First-principles data

Li6CaCeO6 (space group P-31c) / r²SCAN + SOC / r2SCAN gap with SOC: 2.72 eV
MnPd₉Ga₂ (space group P4/mmm, #123) / r2SCAN meta-GGA / largest sphere-integrated spin magnetic moment: 4.10 μB
FeRh₄CuIn₂ (space group P4/mmm, #123) / r2SCAN meta-GGA / ρλ product along the least favorable axis: 17.4 ×10⁻¹⁶ Ω m² / degree of spin polarization of the current: 47 %
Mg₇Zr (space group Fm-3m, #225) / r2SCAN meta-GGA / smallest magnesium–magnesium separation d_min: 3.17 Å / minimum magnesium–zirconium bond distance d_min: 3.17 Å
RbNaFe₂Br₈ (space group C2/m, #12) / r²SCAN+U+rVV10 / magnetic moment per atom: 0.0 Bohr magnetons per atom
SrYAgTeSe₂ (space group Cmcm, #63) / HSE06 hybrid DFT / theoretical energy gap: 1.8 eV
K3MgV2F9 (space group P-3m1) / r²SCAN+U / average Bader charge of K: 0.89 e / average Bader charge of Mg: 1.79 e / average Bader charge of V: 1.61 e / average Bader charge of F: -0.86 e
C7H5ONS (space group P21) / r²SCAN+rVV10 / theoretical energy gap: 3.4 eV